DFT results

We ran r²SCAN+rVV10 on a Sb-for-Sn substitution (Sb_{Sn}) in hexagonal Zr5Sn3P (zirconium tin phosphide) [P6_3/mcm] (1 in every 12 substituted) and found that its substitution energy is -0.48 eV.

When the (110) surface plane of tetragonal ZnO (zinc monoxide) [I4/m] (11.6-Å-thick slab) is calculated with DFT (r2SCAN), the E_vac − E_CBM is 4.21 eV. As measured, ZnO (P63mc) has an electron affinity of 4.2 eV (approximate value).